ordered Mg0.5Zn0.5As (Pca21); HSE06; calculated E_g^dir: 1.07 eV
ordered BeSn0.5Ge0.5P2 (P2221); r2SCAN; E_f: -0.30 eV/atom